Simulation summary

## rutile TiO2 with 2 Al for Ti and 1 O vacancy in 8 formula units, lowest arrangement found, (100) film at +2% biaxial strain, space group P1
DFT (LDA) results
remark: not checked against measurements
total-energy difference (strained minus stress-free cell): 21.8 meV per formula unit
average in-plane stress σ$_{avg}$ (> 0 for tension): 5.8 GPa

## TiO$_2$ in the rutile structure, (001) film strained 25% of the way to the lattice of MoO2, space group I212121
r2SCAN+rVV10 results
remark: not checked against measurements; its symmetry isn't settled
total-energy difference (strained minus stress-free cell): 14.8 meV per formula unit
average in-plane stress σ$_{avg}$ (> 0 for tension): 4.8 GPa
ε$_{biaxial}$ (positive in tension): 1.44 %

## anatase polymorph of TiO$_2$, (001) film clamped to the lattice of CaRuO3, space group I41/amd
r2SCAN+rVV10 results
remark: not checked against measurements
total-energy difference (strained minus stress-free cell): 8.1 meV per formula unit
average in-plane stress σ$_{avg}$ (> 0 for tension): 3.4 GPa
ε$_{biaxial}$ (positive in tension): 1.10 %

## perovskite phase of LaAlO$_3$, (001) film at -2% biaxial strain, space group I4/mcm
r2SCAN+rVV10 results
remark: not checked against measurements
total-energy difference (strained minus stress-free cell): 47.7 meV per formula unit
average in-plane stress σ$_{avg}$ (> 0 for tension): -7.9 GPa

## anatase TiO2, (001) film at -0.5% biaxial strain, space group I41/amd
r2SCAN+rVV10 results
remark: not checked against measurements
total-energy difference (strained minus stress-free cell): 1.5 meV per formula unit
average in-plane stress σ$_{avg}$ (> 0 for tension): -1.5 GPa

## perovskite SrTiO3 with 1 Ba for Sr in 4 formula units, (111) film at -2% biaxial strain, space group Pm
DFT (LDA) results
remark: not checked against measurements; for one orientation of the dopants
total-energy difference (strained minus stress-free cell): 56.7 meV per formula unit
average in-plane stress σ$_{avg}$ (> 0 for tension): -8.1 GPa

## rock-salt-structured MgO with Mg-site Be substitution (1 in 16 f.u.), (001) film at +1% biaxial strain, space group Cm
r2SCAN+rVV10 results
remark: not checked against measurements
total-energy difference (strained minus stress-free cell): 3.5 meV per formula unit
average in-plane stress σ$_{avg}$ (> 0 for tension): 3.0 GPa

## anatase TiO$_2$ with 1 Ti replaced by Sn in a supercell of 8 formula units, (001) film at -2% biaxial strain, space group P-42m
DFT (LDA) results
remark: not checked against measurements; its symmetry isn't settled
total-energy difference (strained minus stress-free cell): 24.1 meV per formula unit
average in-plane stress σ$_{avg}$ (> 0 for tension): -5.6 GPa

## RP-phase Ca$_2$HfO$_4$, (001) film at 0% biaxial strain, space group Pbca
DFT (LDA) results
remark: not checked against measurements
total-energy difference (strained minus stress-free cell): 11.3 meV per formula unit
average in-plane stress σ$_{avg}$ (> 0 for tension): 0.0 GPa

## perovskite PbTiO3, (001) film at +2% biaxial strain, space group Amm2
DFT-PBEsol results
remark: not checked against measurements
total-energy difference (strained minus stress-free cell): 56.3 meV per formula unit
average in-plane stress σ$_{avg}$ (> 0 for tension): 3.0 GPa

## rutile TiO2 with 1 Zr for Ti in 8 formula units, (101) film clamped to the lattice of IrO2, space group P-1
DFT-PBEsol results
remark: not checked against measurements; for one orientation of the dopants
total-energy difference (strained minus stress-free cell): 29.2 meV per formula unit
average in-plane stress σ$_{avg}$ (> 0 for tension): -6.8 GPa
in-plane strain ε$_a$ imposed through the basal lattice constant (tensile > 0): -3.49 %
strain applied to the film plane via the c lattice parameter (tension positive): 5.83 %

## rutile TiO2 with 2 Al for Ti and 1 O vacancy in 16 formula units, lowest arrangement found, (100) film at +2% biaxial strain, space group P1
DFT (LDA) results
remark: not checked against measurements; the rutile cell can't hold a distortion that may lower it
total-energy difference (strained minus stress-free cell): 23.7 meV per formula unit
average in-plane stress σ$_{avg}$ (> 0 for tension): 6.2 GPa

## perovskite phase of LaScO$_3$, (110) film at +2% biaxial strain, space group Pnma
DFT-PBEsol results
remark: not checked against measurements
total-energy difference (strained minus stress-free cell): 26.3 meV per formula unit
average in-plane stress σ$_{avg}$ (> 0 for tension): 3.7 GPa

## perovskite phase of SrTiO$_3$, (001) film clamped to the lattice of SrVO3, space group I4cm
DFT (LDA) results
remark: not checked against measurements
total-energy difference (strained minus stress-free cell): 38.0 meV per formula unit
average in-plane stress σ$_{avg}$ (> 0 for tension): -6.1 GPa
ε$_{biaxial}$ (positive in tension): -2.01 %

## rutile TiO$_2$ with 1 Ti replaced by Al and 1 by Ta in a supercell of 8 formula units, lowest arrangement found, (001) film at +2% biaxial strain, space group Cm
DFT-PBEsol results
remark: not checked against measurements
total-energy difference (strained minus stress-free cell): 25.0 meV per formula unit
average in-plane stress σ$_{avg}$ (> 0 for tension): 6.1 GPa

## TiO$_2$ in the rutile structure, (110) film strained 50% of the way to the lattice of RhO2, space group Ima2
r2SCAN+rVV10 results
remark: not checked against measurements
total-energy difference (strained minus stress-free cell): 20.4 meV per formula unit
average in-plane stress σ$_{avg}$ (> 0 for tension): 2.9 GPa
in-plane strain ε$_a$ imposed through the basal lattice constant (tensile > 0): -1.22 %
strain applied to the film plane via the c lattice parameter (tension positive): 2.28 %

## perovskite phase of SrSnO$_3$, (001) film at -2% biaxial strain, space group P21/m
DFT-PBEsol results
remark: not checked against measurements
total-energy difference (strained minus stress-free cell): 45.1 meV per formula unit
average in-plane stress σ$_{avg}$ (> 0 for tension): -5.6 GPa

## TiO$_2$ in the rutile structure, (110) film clamped to the lattice of WO2, space group Imma
DFT (LDA) results
remark: not checked against measurements
total-energy difference (strained minus stress-free cell): 182.3 meV per formula unit
average in-plane stress σ$_{avg}$ (> 0 for tension): -6.8 GPa
in-plane strain ε$_a$ imposed through the basal lattice constant (tensile > 0): 6.77 %
strain applied to the film plane via the c lattice parameter (tension positive): -5.62 %

## rutile cell of 8 TiO$_2$ formula units with 2 Ti replaced with Y and 1 O atom removed, lowest arrangement found, (110) film at 0% biaxial strain, space group Imm2
DFT (LDA) results
remark: not checked against measurements; for one orientation of the dopants
total-energy difference (strained minus stress-free cell): 0.0 meV per formula unit
average in-plane stress σ$_{avg}$ (> 0 for tension): 0.0 GPa

## RP-phase Ca$_3$Ti$_2$O$_7$, (001) film at +2% biaxial strain, space group Cmc21
DFT (LDA) results
remark: not checked against measurements
total-energy difference (strained minus stress-free cell): 86.1 meV per formula unit
average in-plane stress σ$_{avg}$ (> 0 for tension): 4.5 GPa

## Ti-site-substituted SrTiO$_3$ in the perovskite structure (1 Zr per 4 f.u.), (001) film clamped to the lattice of SrRuO3, space group P1
DFT-PBEsol results
remark: not checked against measurements; functionals give different space groups; for one orientation of the dopants
total-energy difference (strained minus stress-free cell): 3.5 meV per formula unit
average in-plane stress σ$_{avg}$ (> 0 for tension): -1.3 GPa
ε$_{biaxial}$ (positive in tension): -1.20 %

## Ruddlesden-Popper Sr3Ti2O7, (001) film clamped to the lattice of LaNiO3, space group Ccce
r2SCAN+rVV10 results
remark: not checked against measurements
total-energy difference (strained minus stress-free cell): 154.5 meV per formula unit
average in-plane stress σ$_{avg}$ (> 0 for tension): -7.1 GPa
ε$_{biaxial}$ (positive in tension): -2.18 %

## perovskite phase of SrHfO$_3$, (001) film at -2% biaxial strain, space group P21/m
r2SCAN+rVV10 results
remark: not checked against measurements
total-energy difference (strained minus stress-free cell): 56.5 meV per formula unit
average in-plane stress σ$_{avg}$ (> 0 for tension): -6.6 GPa

## RP-phase Sr$_5$Ti$_4$O$_{13}$, (001) film clamped to the lattice of SrMoO3, space group Cmc21
DFT (LDA) results
remark: not checked against measurements
total-energy difference (strained minus stress-free cell): 150.2 meV per formula unit
average in-plane stress σ$_{avg}$ (> 0 for tension): 4.5 GPa
ε$_{biaxial}$ (positive in tension): 1.85 %

## Ruddlesden-Popper Sr5Ti4O13, (001) film at -1% biaxial strain, space group Ccce
r2SCAN+rVV10 results
remark: not checked against measurements
total-energy difference (strained minus stress-free cell): 55.7 meV per formula unit
average in-plane stress σ$_{avg}$ (> 0 for tension): -3.3 GPa

## perovskite SrTiO3 with 1 La for Sr and 1 Al for Ti in 4 formula units, lowest arrangement found, (111) film at +2% biaxial strain, space group P1
DFT-PBEsol results
remark: not checked against measurements; for one orientation of the dopants
total-energy difference (strained minus stress-free cell): 48.8 meV per formula unit
average in-plane stress σ$_{avg}$ (> 0 for tension): 6.7 GPa

## perovskite phase of SrTiO$_3$, (111) film clamped to the lattice of BaSnO3, space group Cc
DFT-PBEsol results
remark: not checked against measurements
total-energy difference (strained minus stress-free cell): 337.5 meV per formula unit
average in-plane stress σ$_{avg}$ (> 0 for tension): 13.2 GPa
ε$_{biaxial}$ (positive in tension): 5.89 %

## perovskite GdScO3, (001) film at -2% biaxial strain, space group P21/m
DFT-PBEsol results
remark: not checked against measurements
total-energy difference (strained minus stress-free cell): 47.6 meV per formula unit
average in-plane stress σ$_{avg}$ (> 0 for tension): -6.2 GPa

## rock-salt-structured MgO with Mg-site Be substitution (2 in 16 f.u.), one quasi-random cell, (111) film clamped to the lattice of VN, space group P1
DFT (LDA) results
remark: not checked against measurements
total-energy difference (strained minus stress-free cell): 21.5 meV per formula unit
average in-plane stress σ$_{avg}$ (> 0 for tension): -9.0 GPa
ε$_{biaxial}$ (positive in tension): -2.26 %

## anatase TiO$_2$ with 1 Ti replaced by Hf in a supercell of 8 formula units, (101) film at 0% biaxial strain, space group P-42m
DFT-PBEsol results
remark: not checked against measurements
total-energy difference (strained minus stress-free cell): 0.0 meV per formula unit
average in-plane stress σ$_{avg}$ (> 0 for tension): 0.0 GPa

## rutile TiO2 with 2 Al for Ti and 1 O vacancy in 16 formula units, lowest arrangement found, (101) film clamped to the lattice of IrO2, space group Cm
DFT (LDA) results
remark: not checked against measurements; the rutile cell can't hold a distortion that may lower it; functionals give different space groups; for one orientation of the dopants
total-energy difference (strained minus stress-free cell): 5.8 meV per formula unit
average in-plane stress σ$_{avg}$ (> 0 for tension): -1.6 GPa
in-plane strain ε$_a$ imposed through the basal lattice constant (tensile > 0): -2.13 %
strain applied to the film plane via the c lattice parameter (tension positive): 7.81 %

## perovskite SrTiO3 with 1 Ba for Sr in 4 formula units, (111) film clamped to the lattice of SrRuO3, space group Pm
DFT (LDA) results
remark: not checked against measurements; for one orientation of the dopants; its symmetry isn't settled
total-energy difference (strained minus stress-free cell): 1.9 meV per formula unit
average in-plane stress σ$_{avg}$ (> 0 for tension): -1.4 GPa
ε$_{biaxial}$ (positive in tension): -0.39 %